DFT results

crystal  space group  system  theory  remark  result
MoPt$_{4}$  C2/m  -  r²SCAN  -  lattice parameter a 8.821 Å; b 3.902 Å; c-axis lattice parameter 6.237 Å
MoNiB$_{2}$(001) surface  Pnma  8.9 Å film  r²SCAN  -  surface formation energy 2.2 J/m2
ordered CuI$_{0.5}$Cl$_{0.5}$  P-4m2  -  GGA-PBEsol  -  cell volume per atom 22 Å3/atom
Si$_{4}$C(11-20) surface  R-3m  5.2 Å film  HSE  -  work function 5.0 eV
ZnGa$_{2}$Se$_{4}$ (zinc gallium selenide)  Fd-3m  -  GGA-PBEsol  -  heat of formation -0.5 eV atom⁻¹
O1-nickel dioxide  -  P-on-O substitution ($\mathrm{P_{O}}$), 1 in 18  HSE06+D3(BJ)  doubtful: it includes the strain energy of another functional's geometry  substitution energy E$_{sub}$ -3.2 eV
Hf$_{2}$Mn$_{3}$Ge  R-3m  neutral missing Mn atom ($\mathrm{v_{Mn}}$), 24-atom cell, from the pure elements  SevenNet-l3i5 (machine-learned potential)  -  energy of formation 1.8 eV
C14 TiCr$_{2}$(10-10) surface  P6$_{3}$/mmc  12.5 Å film  r²SCAN  -  mean nearest-neighbour (NN) spacing 2.479 Å; extent of the slab's atomic coordinates along the surface normal 11.01 Å; minimum atomic pair distance r$_{min}$ 2.222 Å
Hf$_{4}$Al$_{2}$S  P-1  -  GGA-PBEsol  -  density of electronic states g(E) within roughly 0.4 eV on either side of the Fermi level 0.553 states/eV per atom
TiAgAl2  P4/mmm  neutral Ti-on-Al antisite, 32-atom cell  SCAN+rVV10  -  density of electronic states g(E) within roughly 0.4 eV on either side of the Fermi level 0.518 states/eV per atom
TaPd$_{2}$(010) surface  Immm  9.6 Å film  GGA-PBEsol  -  work function 4.6 eV
Ta$_{16}$Cu$_{2}$Au$_{2}$AlGa$_{3}$  I422  -  PET-MAD-S 1.6 (machine-learned potential)  -  heat of formation -0.1 eV atom⁻¹
BaSe$_{2}$O$_{5}$ (barium diselenite)  C2/c  2D sheet, 1 layer  LDA  -  electron affinity (EA) 3.1 eV
CaGaI$_{3}$(110) surface  C2/m  12.9 Å film  LDA  -  VBM depth below vacuum 6.1 eV
Ba$_{2}$Mg$_{4}$Sn$_{3}$Sb  P-4m2  neutral Sn self-interstitial ($\mathrm{Sn_{i}}$), 40-atom cell, from the pure elements  GGA-PBEsol  doubtful  energy of formation 2.2 eV
CaLaAl$_{2}$Si$_{2}$  P-3m1  Zr-on-Ca substitution ($\mathrm{Zr_{Ca}}$), 1 in 4  r2SCAN+D3(BJ)  -  substitution energy E$_{sub}$ 0.1 eV
HfSnO$_{4}$  I-4m2  In-on-Hf substitution ($\mathrm{In_{Hf}}$), 1 in 5  r²SCAN  -  cell spin magnetic moment 1 Bohr magnetons; largest atomic spin magnetic moment 0.172 Bohr magnetons
Al$_{6}$C$_{3}$N$_{2}$  R-3m  Se-on-C substitution ($\mathrm{Se_{C}}$) (6-fold site), 1 in 12  SevenNet-l3i5 (machine-learned potential)  -  substitution energy E$_{sub}$ 2.0 eV
Mg$_{5}$IrPd$_{4}$(101) surface  P4/mmm  9.3 Å film  BEEF-vdW  doubtful: it includes the strain energy of another functional's geometry  surface formation energy 1.6 J/m2
Cd$_{3}$HgZnS$_{5}$(11-20) surface  R3m  6.1 Å film  r2SCAN+D3(BJ)-ATM  -  electron affinity (EA) 4.1 eV
Pt$_{4}$S$_{3}$Se$_{3}$Te$_{2}$  P1  -  r²SCAN  -  density of electronic states g(E) within roughly 0.4 eV on either side of the Fermi level 0.257 states/eV per atom
Sc2Ta3C4  C2/m  (001) surface, 6.9 Å film  optB88-vdW  -  density of electronic states g(E) within roughly 0.2 eV on either side of the Fermi level 0.618 states/eV per atom
CaH2PbO2Br2  Cm  (010) surface, 5.8 Å film  HSE  -  VBM depth below vacuum 7.1 eV
Ir (iridium)  -  (0001) surface slab, about 13 Å thick, with Pd for the outermost Ir  r²SCAN  -  work function 5.0 eV
Cr$_{2}$ZnN  Cmcm  -  r²SCAN  -  cell volume per atom 11 Å3/atom
delafossite silver aluminate  R-3m  -  MS2  -  optical transition energy (median) 4.890 eV
Sc$_{4}$PAsBi$_{2}$  P2/m  -  r²SCAN  -  lattice parameter a 6.883 Å; b 3.978 Å; c-axis lattice parameter 7.127 Å
Y5CS5  C2/m  (100) surface, 11.5 Å film  LDA  doubtful: it includes the strain energy of another functional's geometry  surface formation energy 1.5 J/m2
CsVP$_{2}$S$_{7}$  C2  -  GGA-PBEsol  -  total magnetic moment per atom 0.2 μB/atom
Rh$_{7}$Pd  Fm-3m  -  MS-B86bl  -  density of electronic states g(E) within roughly 0.4 eV on either side of the Fermi level 1.459 states/eV per atom
Y$_{2}$FeIrGa$_{4}$(110) surface  Amm2  8.9 Å film  r²SCAN  not the ground state  density of electronic states g(E) within roughly 0.2 eV on either side of the Fermi level 0.560 states/eV per atom; degree of spin polarisation around E$_{F}$ -13.22 %; largest atomic spin magnetic moment 2.914 Bohr magnetons
NaLiNiO$_{2}$  P3m1  -  LDA  -  total magnetic moment per atom 0.4 μB/atom